Crystal  System  Theory  Remark  NQCC C_Q for ¹⁷O [MHz]  η (EFG)
amorphous InGaZnO4 (cooled at 3 K/ps)  O atom (neighbours Ga at 1.82 Å (which has 4 O), Ga at 1.89 Å (4 O), In at 2.24 Å (6 O); 1.53 Å from the defect) at an O vacancy (charge +2; the missing O was bonded to 2 Ga and 1 Zn; nearest metals Ga at 1.9 Å, Ga at 2.0 Å, Zn at 2.7 Å, Zn at 2.8 Å and Zn at 3.2 Å)  HSE06 on r2SCAN geometries  such values missed their lab check; a learned potential made the glass  3.68  0.38